Crystal & Space group & System & Theory & Remark & WF [eV] \\
\hline
Ir$_{3}$Zn$_{7}$ & #12 & (010) facet, d$_{slab}$ = 7.7 Å & DFT-r2SCAN & - & 4.50 \\
YPd$_{2}$Ge$_{2}$ & #139 & (100) facet, d$_{slab}$ = 4.2 Å & r²SCAN+SOC & - & 4.51 \\
W$_{2}$Mo$_{3}$S$_{9}$Se & - & S-site N ($\mathrm{N_{S}}$) (site 8 of 9) in a sheet, N doping level: 11.1% & DFT-r2SCAN & doubtful & 5.87 \\
BaNiGe2 & R-3m & (11-20) surface, 14.2 Å film & BEEF-vdW & - & 3.31 \\
CaAu$_{2}$Si$_{2}$ & - & thin film exposing the (100) face, ~11 Å thick & DFT-r2SCAN & - & 4.32 \\
LaRuIrB$_{2}$ & #119 & (100) facet, d$_{slab}$ = 5.9 Å & DFT-PBEsol & - & 4.22 \\
ZrMoSi & Pnma & (001) surface, 16.3 Å film & DFT-HSE06 & - & 4.15 \\
RuCoGa$_{2}$ & #225 & (110) facet, d$_{slab}$ = 6.2 Å & DFT-HSE06 & - & 4.71 \\